Relaxed structures from a DFT study of interstitial H in amorphous Sn-Zn oxide (Sn:Zn = 2:1)

They can include metastable forms and reference structures, such as a clean host or a free molecule. Learned potentials proposed many of the starting structures, and made any amorphous part.

A periodic cell (HO95Sn38Zn19, charge +1), relaxed in r2SCAN:
153
Lattice="12.5189 0 0 0 12.5189 0 0 0 12.5189" pbc="T T T"
O 0.635 5.73 0.04
Sn 4.604 5.7 0.095
O 6.054 10.548 0.124
O 7.948 2.828 0.305
Sn 4.704 11.982 0.253
O 8.13 0.215 0.536
O 3.224 0.915 0.524
O 11.086 3.915 0.598
O 11.141 0.106 0.766
O 8.68 5.658 0.843
O 1.433 8.772 0.845
Sn 7.857 10.699 0.757
Sn 11.549 2.021 1.089
O 7.608 8.317 1.147
Zn 4.902 2.107 1.267
O 3.14 6.681 1.258
Sn 3.451 8.822 1.629
Sn 1.79 12.317 1.586
Zn 12.191 5.218 1.719
O 3.455 10.913 1.659
O 5.688 5.749 1.79
Zn 9.522 8.703 1.815
O 5.5 0.146 2.047
Sn 8.126 1.675 2.006
O 0.738 1.552 2.068
O 10.002 2.068 2.377
O 0.547 11.062 2.429
Zn 11.067 11.51 2.354
O 6.476 2.684 2.497
O 3.839 3.094 2.564
O 12.366 7.051 2.63
Sn 6.845 7.212 2.636
Sn 0.449 9 2.626
O 8.677 10.791 2.569
Zn 9.152 5.362 2.702
O 5.153 8.53 2.74
O 11.009 9.531 2.664
O 1.167 4.366 2.771
Zn 2.382 5.909 3.089
Sn 5.431 4.225 3.193
O 8.928 7.325 3.203
O 2.717 0.59 3.334
Sn 2.015 2.606 3.274
O 10.866 4.91 3.257
O 2.362 8.544 3.317
Sn 4.463 12.154 3.633
O 7.194 5.237 3.729
O 7.838 0.766 3.793
O 3.962 5.293 4.108
Sn 11.947 6.092 4.401
Sn 8.404 11.382 4.469
O 10.593 11.836 4.466
O 6.822 7.814 4.599
O 6.457 10.752 4.621
O 0.307 9.284 4.694
O 1.375 6.399 4.816
Sn 5.239 9.068 4.759
Zn 11.018 9.783 4.751
O 3.923 10.628 4.788
O 0.144 1.627 4.873
O 5.183 0.645 5.226
O 2.271 3.253 5.186
O 5.678 3.43 5.15
Sn 8.803 7.711 5.214
O 9.163 9.677 5.327
O 10.857 7.527 5.396
Sn 1.85 8.263 5.441
Sn 6.961 1.605 5.451
O 3.813 7.8 5.527
Sn 7.111 4.847 5.821
O 8.861 5.783 5.808
O 11.816 4.684 5.897
Sn 11.514 0.349 5.979
Sn 3.82 4.486 5.965
O 8.228 3.112 6.051
Sn 0.454 3.072 6.199
O 8.183 12.505 6.157
O 5.452 5.851 6.27
Zn 5.382 11.43 6.328
Zn 10.131 4.66 6.811
O 5.654 8.977 6.865
O 2.233 9.549 6.907
O 0.498 12.074 7.04
O 11.411 2.054 7.164
Zn 11.448 7.89 7.207
O 8.251 7.809 7.311
O 6.455 1.677 7.404
O 0.894 7.28 7.368
Sn 4.526 7.311 7.399
Zn 2.295 11.432 7.385
O 3.844 3.186 7.491
O 3.241 5.747 7.532
H 7.898 6.917 7.468
O 10.451 11.83 7.472
Zn 4.478 1.427 7.595
O 1.313 4 7.665
O 4.091 11.966 7.722
O 7.182 4.817 7.922
O 6.591 11.207 7.883
O 10.892 6.254 8.143
Sn 8.49 11.979 8.149
Zn 0.293 5.562 8.241
O 12.029 9.37 8.163
Sn 7.766 2.935 8.273
Sn 7.034 9.129 8.381
O 9.585 3.915 8.548
O 9.01 1.343 8.614
Sn 1.458 8.785 8.64
Sn 12.018 11.303 8.742
O 3.486 8.247 8.938
O 8.731 10.081 8.871
Sn 2.845 4.267 9.008
O 5.962 7.295 8.955
Sn 10.809 2.137 9.218
O 1.517 10.818 9.229
O 4.774 1.14 9.504
O 12.089 3.554 9.499
Sn 5.345 11.756 9.519
Zn 6.397 5.447 9.646
Sn 9.607 5.926 9.595
O 11.884 0.549 9.807
O 4.737 4.485 9.811
O 5.818 9.728 9.904
O 1.365 5.372 9.969
O 6.932 2.765 10.136
O 7.378 12.311 10.11
O 2.826 2.755 10.435
O 8.938 7.673 10.393
O 11.206 10.62 10.452
Sn 4.722 8.137 10.582
O 1.239 8.559 10.637
Zn 9.735 9.45 10.571
Sn 4.892 2.679 10.742
O 8.081 5.169 10.683
O 9.694 2.317 11.038
O 3.947 11.469 10.97
O 10.726 5.311 11.097
O 3.451 6.47 11.135
Zn 2.124 10.522 11.113
Sn 0.052 4.32 11.234
Sn 7.796 1.357 11.343
Zn 1.905 1.391 11.499
Zn 11.772 11.989 11.615
O 5.964 6.897 11.669
Sn 1.792 7.255 12.019
O 5.721 1.228 12.056
O 0.377 2.478 12.052
Sn 9.272 4.185 12.133
Zn 7.954 7.085 12.07
O 3.656 8.938 12.102
O 1.236 12.012 12.103
O 4.799 3.752 12.489
O 9.41 9.809 12.504

A periodic cell (HO95Sn38Zn19, charge +1), relaxed in HSE06:
153
Lattice="12.5189 0 0 0 12.5189 0 0 0 12.5189" pbc="T T T"
O 0.632 5.754 0
O 9.363 9.822 -0.001
Sn 4.607 5.711 0.101
O 6.061 10.587 0.123
O 7.973 2.816 0.308
Sn 4.699 11.995 0.262
O 3.228 0.919 0.533
O 8.131 0.236 0.554
O 11.079 3.903 0.609
O 11.173 0.136 0.788
O 8.693 5.629 0.816
Sn 7.845 10.741 0.765
O 1.445 8.773 0.851
Sn 11.576 2.041 1.117
O 7.588 8.277 1.157
Zn 4.951 2.127 1.253
O 3.151 6.695 1.255
Sn 3.455 8.833 1.63
O 3.452 10.915 1.63
Sn 1.81 12.327 1.589
Zn 12.218 5.237 1.703
O 5.683 5.753 1.796
Zn 9.487 8.758 1.847
Sn 8.153 1.691 2.019
O 5.49 0.145 2.054
O 0.76 1.563 2.088
O 10.021 2.063 2.389
O 0.592 11.068 2.444
Zn 11.144 11.553 2.392
O 6.512 2.706 2.494
O 3.883 3.099 2.553
O 12.367 7.072 2.635
Sn 0.456 9.007 2.623
O 11.027 9.569 2.645
O 8.604 10.739 2.59
O 1.215 4.372 2.709
Zn 9.195 5.407 2.66
Sn 6.832 7.213 2.651
O 5.141 8.531 2.751
Zn 2.391 5.923 3.094
Sn 2.063 2.638 3.235
Sn 5.454 4.232 3.2
O 10.894 4.939 3.248
O 8.92 7.333 3.215
O 2.738 0.613 3.325
O 2.362 8.558 3.311
Sn 4.468 12.185 3.644
O 7.173 5.264 3.746
O 7.848 0.762 3.796
O 3.96 5.267 4.109
Sn 11.942 6.121 4.403
Sn 8.393 11.373 4.478
O 10.581 11.838 4.491
O 6.817 7.834 4.594
O 0.3 9.263 4.685
Zn 11.014 9.789 4.728
O 6.462 10.745 4.662
O 1.361 6.42 4.811
Sn 5.236 9.079 4.759
O 3.938 10.645 4.763
O 0.106 1.589 4.91
O 2.238 3.26 5.149
O 5.681 3.429 5.144
O 5.208 0.652 5.222
Sn 8.79 7.713 5.215
O 9.162 9.669 5.303
O 10.842 7.517 5.408
Sn 1.848 8.271 5.435
Sn 6.984 1.6 5.457
O 3.807 7.818 5.527
Sn 7.099 4.84 5.828
O 8.826 5.803 5.837
Sn 3.819 4.466 5.949
O 11.81 4.683 5.876
Sn 11.49 0.339 6.018
O 8.221 3.115 6.033
Sn 0.427 3.062 6.176
O 8.176 12.491 6.164
O 5.442 5.841 6.264
Zn 5.374 11.435 6.335
Zn 10.125 4.67 6.806
O 5.631 8.972 6.864
O 2.21 9.545 6.905
O 0.464 12.053 7.066
O 11.393 2.047 7.174
Zn 11.444 7.875 7.226
O 8.229 7.845 7.302
O 6.469 1.688 7.396
O 0.894 7.284 7.374
Sn 4.516 7.291 7.384
Zn 2.279 11.429 7.402
O 3.811 3.158 7.451
O 3.238 5.716 7.503
H 7.904 6.949 7.463
O 10.429 11.815 7.499
Zn 4.5 1.421 7.602
O 1.294 3.956 7.649
O 4.083 11.965 7.734
O 7.157 4.783 7.911
O 6.578 11.215 7.9
Zn 0.32 5.553 8.219
O 10.893 6.235 8.156
O 12.029 9.359 8.184
Sn 8.474 11.974 8.163
Sn 7.768 2.931 8.281
Sn 6.997 9.138 8.371
O 9.578 3.908 8.541
O 8.998 1.336 8.606
Sn 1.454 8.781 8.641
Sn 12.001 11.286 8.759
O 5.95 7.295 8.937
O 3.476 8.21 8.921
O 8.681 10.083 8.894
Sn 2.841 4.226 8.974
Sn 10.795 2.127 9.213
O 1.503 10.805 9.234
O 4.804 1.136 9.506
O 12.081 3.519 9.52
Sn 5.341 11.755 9.53
Zn 6.395 5.44 9.637
Sn 9.634 5.913 9.616
O 11.848 0.535 9.804
O 4.728 4.461 9.766
O 1.385 5.318 9.942
O 5.777 9.717 9.887
O 6.93 2.758 10.137
O 7.371 12.319 10.124
O 2.843 2.73 10.406
O 8.981 7.642 10.417
O 11.205 10.613 10.47
Sn 4.706 8.113 10.565
O 1.271 8.547 10.634
Zn 9.72 9.45 10.589
Sn 4.895 2.685 10.728
O 8.104 5.145 10.662
O 9.669 2.31 11.017
O 3.956 11.479 10.982
O 10.745 5.274 11.099
O 3.446 6.461 11.148
Zn 2.122 10.544 11.108
Sn 0.075 4.317 11.218
Sn 7.785 1.363 11.349
Zn 1.913 1.409 11.514
O 5.955 6.87 11.636
Zn 11.771 12.001 11.623
Sn 1.812 7.27 12.033
O 5.716 1.24 12.056
O 0.404 2.513 12.084
Sn 9.286 4.162 12.119
Zn 7.955 7.069 12.079
O 3.68 8.909 12.109
O 1.24 12.025 12.12
O 4.798 3.773 12.459

A periodic cell (HO95Sn38Zn19, charge +1), relaxed in r2SCAN:
153
Lattice="12.5189 0 0 0 12.5189 0 0 0 12.5189" pbc="T T T"
O 0.606 5.76 0.009
Sn 4.579 5.697 0.103
O 6.085 10.555 0.097
Sn 4.717 11.967 0.235
O 7.99 2.854 0.291
O 3.24 0.908 0.486
O 11.101 3.949 0.541
O 8.155 0.239 0.552
O 11.166 0.111 0.77
O 8.696 5.695 0.849
O 1.443 8.788 0.842
Sn 7.874 10.721 0.761
Sn 11.559 2.04 1.033
O 7.616 8.326 1.188
Zn 4.909 2.081 1.268
O 3.118 6.68 1.251
Sn 3.458 8.821 1.637
O 3.464 10.91 1.644
Sn 1.811 12.321 1.572
Zn 12.203 5.234 1.712
O 5.674 5.771 1.785
Zn 9.489 8.729 1.919
O 5.498 0.134 2.039
O 0.761 1.575 2.006
Sn 8.157 1.714 2.006
O 10.039 2.096 2.35
O 0.575 11.074 2.436
Zn 11.11 11.547 2.392
O 6.482 2.69 2.465
O 3.839 3.083 2.545
O 12.361 7.062 2.629
Sn 0.457 9.01 2.624
O 8.67 10.781 2.576
O 1.179 4.364 2.739
Zn 9.192 5.447 2.704
Sn 6.847 7.218 2.678
O 11.024 9.558 2.659
O 5.152 8.536 2.752
Zn 2.359 5.931 3.076
Sn 5.419 4.224 3.156
O 2.723 0.596 3.317
Sn 2.014 2.609 3.256
O 10.884 4.913 3.254
O 8.904 7.352 3.304
O 2.361 8.524 3.316
Sn 4.468 12.14 3.629
O 7.176 5.236 3.695
O 7.856 0.786 3.785
O 3.944 5.292 4.074
Sn 11.925 6.122 4.409
Sn 8.409 11.387 4.468
O 10.611 11.84 4.456
O 6.784 7.802 4.636
O 6.451 10.766 4.62
O 0.299 9.266 4.692
Zn 10.995 9.728 4.741
O 1.364 6.383 4.811
Sn 5.225 9.07 4.782
O 3.908 10.622 4.776
O 0.133 1.637 4.859
O 5.671 3.424 5.112
O 5.179 0.644 5.215
O 2.268 3.246 5.184
O 9.155 9.696 5.316
Sn 6.951 1.596 5.444
O 10.826 7.524 5.42
Sn 8.733 7.72 5.393
O 3.801 7.791 5.539
Sn 1.838 8.246 5.454
Sn 7.095 4.849 5.751
O 8.845 5.726 5.778
Sn 3.787 4.507 5.927
O 11.833 4.705 5.92
Sn 11.53 0.337 5.973
O 8.222 0.002 6.147
O 8.176 3.112 6.09
Sn 0.443 3.071 6.194
O 5.445 5.85 6.223
Zn 5.434 11.43 6.333
Zn 10.155 4.742 6.833
O 5.678 8.961 6.879
O 2.238 9.556 6.894
O 0.528 12.092 7.036
O 11.421 2.051 7.176
Zn 11.421 7.909 7.224
O 0.912 7.285 7.345
O 6.47 1.581 7.412
Sn 4.551 7.313 7.4
O 8.349 7.752 7.388
Zn 2.326 11.43 7.364
O 3.974 3.238 7.493
O 3.254 5.741 7.536
O 10.488 11.844 7.487
Zn 4.479 1.415 7.611
O 1.339 3.942 7.679
O 4.123 11.958 7.706
H 5.719 4.244 7.94
O 6.663 4.519 7.938
O 6.639 11.174 7.869
Sn 8.513 11.967 8.139
Zn 0.311 5.556 8.202
O 10.941 6.278 8.171
O 12.06 9.376 8.156
Sn 7.767 2.85 8.279
Sn 7.165 9.015 8.363
O 9.319 4.155 8.475
O 9.081 1.353 8.589
Sn 1.48 8.784 8.628
Sn 12.06 11.295 8.741
O 3.495 8.257 8.931
O 8.779 10.124 8.914
Sn 2.852 4.263 9.017
O 5.931 7.23 8.972
Sn 10.877 2.058 9.246
O 1.551 10.819 9.216
O 11.926 3.657 9.436
O 4.803 1.103 9.511
Sn 9.532 6.042 9.533
Sn 5.405 11.711 9.494
O 11.992 0.536 9.828
O 4.736 4.46 9.83
O 1.35 5.343 9.949
Zn 6.356 5.517 9.874
O 5.901 9.68 9.869
O 6.947 2.75 10.149
O 7.422 12.334 10.092
O 2.837 2.716 10.397
O 8.85 7.745 10.391
O 11.249 10.612 10.452
Sn 4.739 8.151 10.566
O 1.26 8.569 10.628
Zn 9.716 9.51 10.591
O 8.062 5.217 10.693
Sn 4.894 2.642 10.754
O 3.997 11.419 10.944
O 9.717 2.318 11.009
O 10.666 5.395 11.052
O 3.446 6.465 11.125
Zn 2.157 10.519 11.093
Sn 12.494 4.372 11.195
Sn 7.819 1.36 11.356
Zn 1.881 1.387 11.47
O 5.962 6.872 11.664
Zn 11.805 11.923 11.657
O 0.341 2.496 11.955
Sn 1.797 7.27 12.018
O 5.746 1.218 12.064
Sn 9.269 4.244 12.104
Zn 7.963 7.141 12.109
O 3.681 8.921 12.108
O 1.262 12.002 12.094
O 4.798 3.746 12.486
O 9.418 9.827 12.515

A periodic cell (HO95Sn38Zn19, charge +1), relaxed in HSE06:
153
Lattice="12.5189 0 0 0 12.5189 0 0 0 12.5189" pbc="T T T"
O 9.376 9.827 0.008
Sn 4.585 5.712 0.111
O 6.095 10.594 0.096
Sn 4.715 11.981 0.243
O 8.01 2.84 0.293
O 3.246 0.912 0.497
O 8.154 0.258 0.56
O 11.107 3.928 0.556
O 11.194 0.134 0.791
O 8.718 5.665 0.833
O 1.454 8.78 0.844
Sn 7.869 10.76 0.763
Sn 11.587 2.051 1.067
Zn 4.95 2.105 1.243
O 3.132 6.691 1.246
O 7.597 8.288 1.198
Sn 3.458 8.83 1.632
O 3.462 10.91 1.612
Sn 1.831 12.327 1.577
Zn 12.227 5.251 1.701
O 5.671 5.773 1.791
Zn 9.461 8.773 1.941
O 5.49 0.134 2.045
O 0.781 1.579 2.034
Sn 8.174 1.722 2.015
O 10.047 2.094 2.356
O 0.614 11.074 2.445
Zn 11.172 11.58 2.426
O 6.511 2.711 2.455
O 3.877 3.096 2.523
O 12.357 7.081 2.633
Sn 0.463 9.013 2.619
O 11.04 9.586 2.639
O 8.611 10.756 2.588
O 1.224 4.369 2.682
Zn 9.223 5.487 2.679
Sn 6.833 7.221 2.692
O 5.137 8.537 2.756
Zn 2.368 5.942 3.084
Sn 2.061 2.639 3.218
Sn 5.438 4.228 3.162
O 10.906 4.942 3.249
O 2.749 0.618 3.306
O 8.89 7.361 3.314
O 2.36 8.534 3.306
Sn 4.478 12.17 3.64
O 7.155 5.258 3.71
O 7.862 0.79 3.792
O 3.944 5.263 4.079
Sn 11.916 6.15 4.412
Sn 8.397 11.384 4.474
O 10.601 11.847 4.481
O 6.77 7.817 4.632
O 6.451 10.76 4.646
O 0.294 9.244 4.681
Zn 10.993 9.739 4.717
O 1.346 6.402 4.805
Sn 5.214 9.078 4.775
O 3.92 10.639 4.751
O 0.096 1.602 4.898
O 2.235 3.254 5.145
O 5.679 3.419 5.104
O 5.202 0.648 5.217
O 9.153 9.694 5.277
O 10.811 7.518 5.433
Sn 8.716 7.732 5.388
Sn 6.971 1.593 5.455
O 3.79 7.803 5.535
Sn 1.831 8.25 5.451
Sn 7.083 4.846 5.753
O 8.808 5.749 5.806
Sn 3.784 4.481 5.916
O 11.822 4.702 5.896
Sn 11.506 0.329 6.012
O 8.168 3.12 6.084
Sn 0.414 3.065 6.172
O 5.431 5.828 6.232
O 8.21 12.508 6.156
Zn 5.419 11.427 6.338
Zn 10.141 4.755 6.823
O 5.638 8.964 6.872
O 2.213 9.55 6.892
O 0.493 12.07 7.063
O 11.403 2.044 7.188
Zn 11.41 7.896 7.244
O 6.479 1.605 7.408
O 0.907 7.289 7.351
Sn 4.535 7.295 7.385
O 8.321 7.827 7.357
Zn 2.306 11.424 7.381
O 3.915 3.198 7.451
O 3.246 5.712 7.505
O 10.464 11.831 7.513
Zn 4.494 1.403 7.611
O 1.315 3.914 7.657
O 4.113 11.951 7.72
O 6.703 4.537 7.933
O 6.626 11.184 7.881
H 5.757 4.306 7.985
Zn 0.328 5.549 8.192
O 10.935 6.257 8.184
O 12.054 9.364 8.178
Sn 8.499 11.964 8.157
Sn 7.774 2.856 8.284
Sn 7.119 9.042 8.335
O 9.341 4.127 8.477
O 9.065 1.345 8.586
Sn 1.471 8.78 8.628
Sn 12.04 11.279 8.759
O 3.479 8.22 8.914
O 8.723 10.127 8.946
Sn 2.847 4.225 8.978
O 5.915 7.235 8.953
Sn 10.858 2.054 9.24
O 1.534 10.805 9.222
O 4.822 1.099 9.511
O 11.936 3.616 9.465
Sn 5.397 11.712 9.504
Sn 9.57 5.999 9.569
O 11.951 0.525 9.825
O 4.747 4.436 9.752
O 5.856 9.674 9.846
O 1.371 5.291 9.929
Zn 6.362 5.532 9.896
O 6.946 2.745 10.143
O 7.408 12.344 10.103
O 2.859 2.705 10.375
O 8.919 7.693 10.423
Sn 4.723 8.129 10.544
O 11.244 10.61 10.47
O 1.287 8.553 10.623
Zn 9.711 9.495 10.601
Sn 4.904 2.653 10.728
O 8.088 5.18 10.687
O 9.694 2.312 10.993
O 4.005 11.432 10.957
O 10.694 5.345 11.067
O 3.449 6.455 11.135
Zn 2.155 10.537 11.09
Sn 0.007 4.354 11.192
Sn 7.81 1.368 11.357
Zn 1.903 1.404 11.489
O 5.959 6.848 11.63
Zn 11.808 11.942 11.661
O 0.372 2.514 11.993
Sn 1.817 7.276 12.024
O 5.739 1.234 12.057
Sn 9.289 4.214 12.106
Zn 7.981 7.125 12.123
O 3.705 8.892 12.109
O 1.268 12.013 12.112
O 4.804 3.775 12.442
O 0.614 5.773 12.495

A periodic cell (HO95Sn38Zn19, charge -1), relaxed in r2SCAN:
153
Lattice="12.5189 0 0 0 12.5189 0 0 0 12.5189" pbc="T T T"
O 4.67 3.721 0.009
O 0.652 5.7 0.091
Sn 4.547 5.67 0.1
O 8.005 3.008 0.268
Sn 4.701 12.02 0.3
Sn 7.839 11.019 0.419
O 3.195 0.923 0.523
O 11.103 3.934 0.488
O 5.978 10.523 0.456
O 8.238 0.458 0.644
O 8.749 5.784 0.63
O 11.13 0.122 0.657
O 1.439 8.801 0.814
Sn 11.545 2.029 1.006
O 7.527 8.23 1.247
O 3.106 6.697 1.263
Zn 4.852 2.123 1.351
Sn 1.767 12.331 1.55
Sn 3.51 8.827 1.607
O 3.42 10.915 1.68
Zn 12.252 5.184 1.753
O 5.632 5.733 1.781
Zn 9.264 8.905 1.902
O 0.726 1.571 2.004
Sn 8.192 1.944 2.036
O 5.382 0.228 2.114
O 0.489 11.076 2.322
Zn 11.022 11.522 2.262
O 10.1 2.124 2.392
Zn 9.457 5.766 2.366
O 8.617 10.843 2.374
Sn 0.394 9.023 2.535
O 6.465 2.774 2.555
O 3.763 3.066 2.649
O 10.95 9.526 2.574
O 12.427 7.052 2.654
Sn 6.8 7.169 2.762
O 5.114 8.49 2.833
O 1.137 4.356 2.887
Sn 5.314 4.282 3.22
O 10.883 4.979 3.226
Zn 2.316 5.937 3.157
O 2.339 8.558 3.233
O 8.902 7.378 3.312
O 2.628 0.534 3.355
Sn 1.928 2.548 3.373
Sn 4.37 12.07 3.65
O 7.811 0.791 3.666
O 6.986 5.329 3.802
O 3.879 5.35 4.16
Sn 8.373 11.397 4.278
O 10.665 11.869 4.325
Sn 11.937 6.135 4.453
O 0.316 9.406 4.59
O 6.397 10.817 4.603
O 6.833 7.877 4.688
Zn 10.984 9.736 4.694
O 0.29 1.718 4.757
O 3.817 10.537 4.782
O 1.34 6.539 4.92
Sn 5.277 9.106 4.861
O 5.552 3.437 5.149
O 5.109 0.604 5.192
Sn 1.943 8.441 5.242
O 9.128 9.734 5.201
Sn 6.841 1.64 5.265
O 2.297 3.293 5.253
O 10.87 7.587 5.428
Sn 8.77 7.716 5.404
O 3.843 7.822 5.535
O 8.876 5.72 5.733
Sn 11.716 0.298 5.794
O 8.146 3.048 5.784
Sn 7.111 4.83 5.826
O 11.795 4.684 5.902
Sn 3.853 4.476 6.019
O 8.177 12.469 5.984
Sn 0.476 3.115 6.209
O 5.454 5.853 6.305
Zn 5.581 11.526 6.434
Zn 10.061 4.703 6.88
O 2.176 9.426 6.915
O 0.664 12.039 6.924
O 5.721 8.993 6.974
O 11.546 1.919 7.061
O 6.436 1.547 7.251
Zn 11.443 7.751 7.3
O 10.613 11.805 7.259
Sn 4.53 7.323 7.409
O 8.434 7.797 7.395
Zn 2.428 11.305 7.38
O 3.876 3.143 7.547
O 3.251 5.72 7.578
Zn 4.487 1.373 7.703
O 0.741 7.057 7.737
O 1.289 3.885 7.782
O 7.058 4.5 7.838
Sn 8.671 11.814 7.816
O 4.172 11.921 7.772
O 12.061 9.384 8.023
O 6.715 11.302 8.02
O 10.723 6.106 8.147
Sn 7.738 2.685 8.204
O 9.568 3.436 8.228
Zn 0.133 5.349 8.449
Sn 7.235 8.871 8.556
Sn 12.121 11.294 8.631
Sn 1.407 8.677 8.664
O 8.884 0.996 8.835
O 8.85 10.131 8.835
O 3.464 8.255 8.94
Sn 2.881 4.227 9.034
O 5.882 7.17 8.982
Sn 10.779 2.067 9.108
O 1.57 10.755 9.195
O 5.106 1.082 9.538
O 11.906 3.612 9.525
Zn 6.506 5.352 9.495
Sn 5.503 11.656 9.641
O 11.962 0.564 9.676
Sn 9.732 6.642 9.775
O 4.78 4.46 9.879
O 5.876 9.634 9.927
O 1.408 5.21 10.085
H 10.812 8.037 10.108
O 7.015 2.773 10.15
O 2.925 2.587 10.338
O 8.274 8.018 10.307
O 8.27 5.324 10.409
O 11.306 10.662 10.368
Zn 9.738 9.605 10.545
Sn 4.703 8.071 10.561
O 1.228 8.55 10.671
Sn 4.94 2.646 10.781
O 7.311 12.011 10.87
O 9.728 2.332 10.993
O 3.998 11.484 10.999
O 10.782 5.493 11.078
O 3.403 6.46 11.137
Zn 2.174 10.476 11.095
Sn 12.513 4.308 11.271
Sn 7.852 1.404 11.382
Zn 1.936 1.363 11.46
Zn 11.844 12.037 11.519
O 5.884 6.87 11.717
Sn 9.301 4.296 11.896
O 0.388 2.438 11.981
O 1.271 11.999 12.046
Sn 1.768 7.242 12.052
Zn 7.767 7.239 12.114
O 3.671 8.949 12.084
O 5.729 1.307 12.173
O 9.302 9.862 12.422

A periodic cell (HO95Sn38Zn19, charge -1), relaxed in HSE06:
153
Lattice="12.5189 0 0 0 12.5189 0 0 0 12.5189" pbc="T T T"
O 0.645 5.718 0.064
Sn 4.541 5.681 0.107
O 8.03 3 0.28
Sn 4.701 12.026 0.309
Sn 7.839 11.042 0.438
O 3.198 0.917 0.529
O 11.112 3.916 0.485
O 5.989 10.555 0.465
O 8.767 5.767 0.618
O 11.144 0.143 0.667
O 8.231 0.469 0.659
O 1.45 8.795 0.821
Sn 11.566 2.036 1.031
Zn 4.859 2.137 1.345
O 3.111 6.707 1.261
O 7.517 8.198 1.254
Sn 3.512 8.836 1.605
Sn 1.782 12.331 1.551
Zn 12.271 5.202 1.746
O 3.419 10.917 1.655
O 5.616 5.734 1.787
Zn 9.252 8.918 1.908
O 0.741 1.566 2.016
Sn 8.201 1.948 2.049
O 5.366 0.228 2.122
O 0.516 11.076 2.321
Zn 11.062 11.537 2.277
O 10.101 2.136 2.388
Zn 9.444 5.772 2.37
O 8.596 10.842 2.385
O 6.48 2.793 2.536
Sn 0.404 9.029 2.533
O 10.966 9.539 2.55
O 3.775 3.067 2.657
O 12.447 7.067 2.663
Sn 6.78 7.173 2.767
O 5.105 8.495 2.835
O 1.158 4.339 2.854
Sn 5.321 4.281 3.224
O 10.902 5.018 3.215
Zn 2.317 5.915 3.172
O 2.347 8.594 3.233
O 8.889 7.381 3.312
O 2.641 0.542 3.353
Sn 1.942 2.55 3.372
O 7.81 0.787 3.666
Sn 4.377 12.097 3.667
O 6.965 5.348 3.803
O 3.885 5.337 4.166
Sn 8.355 11.393 4.281
O 10.687 11.879 4.346
Sn 11.931 6.163 4.454
O 0.315 9.389 4.578
O 6.403 10.809 4.62
O 6.827 7.89 4.676
Zn 10.987 9.755 4.67
O 0.303 1.707 4.777
O 3.843 10.557 4.778
O 1.328 6.56 4.917
Sn 5.278 9.111 4.86
O 5.548 3.438 5.142
O 5.141 0.611 5.194
O 2.28 3.317 5.237
Sn 1.946 8.448 5.228
O 9.129 9.733 5.16
Sn 6.867 1.642 5.27
O 10.86 7.582 5.436
Sn 8.761 7.727 5.39
O 3.843 7.843 5.539
O 8.145 3.076 5.684
O 8.846 5.743 5.743
Sn 11.719 0.301 5.815
Sn 7.106 4.821 5.817
O 11.794 4.692 5.882
Sn 3.86 4.464 6.012
O 8.179 12.46 5.983
Sn 0.465 3.126 6.194
O 5.455 5.839 6.312
Zn 5.564 11.519 6.444
Zn 10.049 4.718 6.868
O 2.148 9.407 6.911
O 0.641 12.017 6.937
O 5.716 8.981 6.975
O 11.557 1.917 7.058
O 6.465 1.584 7.244
Zn 11.431 7.738 7.318
O 10.6 11.809 7.276
Sn 4.528 7.31 7.401
O 8.434 7.849 7.363
Zn 2.417 11.291 7.393
O 3.85 3.122 7.519
O 3.257 5.697 7.561
Zn 4.51 1.369 7.708
O 1.272 3.859 7.779
O 7.077 4.482 7.827
O 0.721 7.047 7.786
Sn 8.659 11.82 7.819
O 4.16 11.925 7.779
O 6.704 11.343 8.028
O 12.054 9.373 8.051
O 9.566 3.395 8.177
O 10.696 6.098 8.166
Sn 7.737 2.683 8.253
Zn 0.132 5.328 8.467
Sn 7.229 8.85 8.556
Sn 12.104 11.281 8.636
Sn 1.399 8.669 8.669
O 8.878 0.99 8.834
O 8.805 10.144 8.842
O 3.461 8.229 8.928
Sn 2.878 4.194 9.01
O 5.875 7.165 8.971
Sn 10.773 2.061 9.097
O 1.554 10.741 9.195
O 5.138 1.081 9.54
O 11.882 3.601 9.545
Zn 6.506 5.345 9.482
O 11.938 0.558 9.662
Sn 5.521 11.659 9.655
O 4.773 4.43 9.842
Sn 9.747 6.628 9.807
O 5.863 9.624 9.905
O 1.427 5.145 10.087
H 10.824 8.004 10.145
O 7.01 2.774 10.171
O 2.941 2.558 10.315
O 8.278 7.997 10.289
O 8.288 5.307 10.406
O 11.291 10.67 10.371
Sn 4.693 8.06 10.549
Zn 9.711 9.624 10.547
O 1.26 8.542 10.674
Sn 4.934 2.645 10.776
O 7.306 12.034 10.893
O 9.696 2.34 10.967
O 4.024 11.486 11.008
O 10.792 5.469 11.087
O 3.398 6.462 11.149
Zn 2.178 10.489 11.088
Sn 0.002 4.296 11.275
Sn 7.843 1.416 11.405
Zn 1.943 1.372 11.47
Zn 11.85 12.047 11.518
O 5.87 6.851 11.693
Sn 9.312 4.282 11.895
O 0.402 2.447 12.003
Sn 1.781 7.249 12.065
Zn 7.752 7.214 12.116
O 3.698 8.932 12.091
O 1.276 12.003 12.057
O 5.717 1.318 12.175
O 9.264 9.867 12.426
O 4.658 3.741 12.503
